ZrW4O12 in I4/mmm, #139 / r2SCAN+U / net magnetic moment μ 0.0 Bohr magnetons per atom
Sr3Fe3SbSi2O14 in P321, #150 / r2SCAN+U / net magnetic moment μ 0.2 Bohr magnetons per atom
CaTi4O8 in P-1 / r2SCAN+U / net magnetic moment μ 0.0 Bohr magnetons per atom
Ce2CrN3 in Immm, #71 / DFT (r2SCAN) / net magnetic moment μ 0.0 Bohr magnetons per atom
Y6C2N in C2/m / r2SCAN+rVV10 / net magnetic moment μ 0.1 Bohr magnetons per atom
Sr6AgN in C2/m, #12 / r2SCAN+rVV10 / net magnetic moment μ 0.1 Bohr magnetons per atom
PdCrO2 delafossite / DFT (r2SCAN) / net magnetic moment μ 0.0 Bohr magnetons per atom
EuSi2O2N2 in P1, #1 / DFT (r2SCAN) / net magnetic moment μ 1.0 Bohr magnetons per atom
Ba2NiF6 in I4/mmm, #139 / r2SCAN+U / net magnetic moment μ 0.0 Bohr magnetons per atom
Ba2CoB6O12 in R-3, #148 / r2SCAN+U / net magnetic moment μ 0.1 Bohr magnetons per atom
Mo3S4 in P-1, #2 / DFT (r2SCAN) / net magnetic moment μ 0.0 Bohr magnetons per atom
La3Ni2O7 in Cmcm, #63 / DFT (r2SCAN) / net magnetic moment μ 0.0 Bohr magnetons per atom
AmPd2Pt3 in P6/mmm / DFT (r2SCAN) / net magnetic moment μ 0.0 Bohr magnetons per atom
TiV7O12 in P1 / DFT (r2SCAN) / net magnetic moment μ 0.0 Bohr magnetons per atom
TiV3O9 in C2/c / DFT (r2SCAN) / net magnetic moment μ 0.1 Bohr magnetons per atom
TiBrCl in Pmn2_1, #31 / r2SCAN+U+rVV10 / net magnetic moment μ 0.0 Bohr magnetons per atom